formula; symmetry; functional; shear elastic modulus [GPa]; Young's modulus [GPa]; measured
Bi2PtSe2; P1; r2SCAN; 14; 38; -
orthorhombic Ni₄AgBi₅; Cmcm, orthorhombic; r2SCAN+rVV10; 35; 95; -
triclinic Ca₂Y₂HfSi₃O₁₃; P1̄, triclinic; r2SCAN+rVV10; 67; 173; -
tetragonal ZrNb₄Si₂Sb; I4/mcm, tetragonal; r2SCAN; 110; 273; -
orthorhombic V₂TeO₇; P2₁2₁2₁, orthorhombic; r2SCAN; 14; 31; -
ScPt3; P63/mmc; r2SCAN; 94; 246; -
monoclinic YO(OH) (yttrium oxyhydroxide); P2₁/m, monoclinic; r2SCAN; 60; 155; -
orthorhombic Cu₃Ge (copper germanide); Cmcm, orthorhombic; r2SCAN; 51; 136; -
tetragonal Sc₂SnTe; I4₁/amd, tetragonal; r2SCAN+rVV10; 38; 95; -
trigonal CdSnAs₂ (cadmium tin arsenide); P3m1, trigonal; r2SCAN+rVV10; 19; 50; CdSnAs2 (I-42d): Young's modulus 75 GPa
CoPd2; P4/nmm; r2SCAN; 60; 164; -
NaSr2Mg2O2F5; I4/mmm; r2SCAN+rVV10; 58; 144; -
monoclinic Ba₄Ge₃O₁₀; C2, monoclinic; r2SCAN; 25; 66; -
LaRh3O6; C2/m; r2SCAN; 62; 162; -
trigonal CuNiTe₂; P3̄m1, trigonal; r2SCAN; 29; 78; -
tetragonal Ho₅Os₄Ge₁₀; P4/mbm, tetragonal; r2SCAN; 52; 139; -
tetragonal Y₄TaN₅; I4, tetragonal; r2SCAN+rVV10; 133; 317; -
rhombohedral ScRhZrRuTe₂; R3m, rhombohedral; r2SCAN; 59; 155; -
rhombohedral Cs₃(CO₃)Cl; R3̄c, rhombohedral; r2SCAN+rVV10; 9; 23; -
rhombohedral Ba₄PtO₆; R3̄c, rhombohedral; r2SCAN; 39; 102; -
tetragonal ordered Sr₀.₅Ca₀.₅LaSbTe; I4/mmm, tetragonal; r2SCAN; 29; 71; -
Ti3GaGe2Sb2Te; P-4m2; r2SCAN; 63; 152; -
Cu2W4O11Te2; Ccce; r2SCAN; 62; 154; -
tetragonal YZn(PO₄)(SO₄); I4̄m2, tetragonal; r2SCAN; 47; 124; -